When the reaction TiF4* + SiI3* → TiF3* + SiFI3* on Si/Ti-terminated C54-TiSi2(131) (axes a < b < c) is calculated with harmonic transition-state theory on optB88-vdW//rev-vdW-DF2 (remark: the same calculation in rev-vdW-DF2 missed its lab check on barriers; only an estimate, as no saddle converged), the 200 °C forward rate constant per site at unit coverages, log10(k/s⁻¹) is -3.4, the 300 °C forward rate constant per site at unit coverages, log10(k/s⁻¹) is -0.7 and the 400 °C forward rate constant per site at unit coverages, log10(k/s⁻¹) is 1.2.
When H on P's site in Ga3AlP4 (P-43m) (an ordered alloy) is calculated with r2SCAN with HSE06 band edges (remark: a charge may not be stable), the acceptor ionization energy (0/-1) is 1.65 eV, the Ec − ε(0/-1) is 0.64 eV, the ε(-1/-2) − Ev is 1.80 eV and the Ec − ε(-1/-2) is 0.49 eV.
We ran DFT-PBEsol on the [011]-oriented step edge on the (100) face of Ni (Fm3̄m, cubic) (no reconstruction, monolayer-high, from the (3 1̄ 1) vicinal surface with 3.7 Å wide terraces) and found that its reduction in step energy per period due to relaxation is 32 meV, its number of extra broken bonds per step period relative to the terraces (2.94 Å cutoff) is 1, its period along the step edge is 2.45 Å and its step height h is 1.73 Å.
We ran harmonic transition-state theory on rev-vdW-DF2 on the dissociation of adsorbed N₂O into adsorbed NO and N on Cl-precovered Ru(0001) (5.9 Cl atoms per nm²) (cell cross-section 1.02 nm^2) (remark: this method missed its lab check on clean surfaces' barriers) and found that its log10 of the rate constant of the forward reaction in s⁻¹ at 200 °C is 10.9, its log10 of the rate constant of the forward reaction in s⁻¹ at 300 °C is 11.1, its log10 of the rate constant of the forward reaction in s⁻¹ at 400 °C is 11.2, its log10 of the backward rate constant in site⁻¹ s⁻¹ at 300 °C and unit coverages is -5.1 and its log10 of the unblocked reaction probability per gas-surface encounter at 300 °C (no blocking by the layer) is 0.0.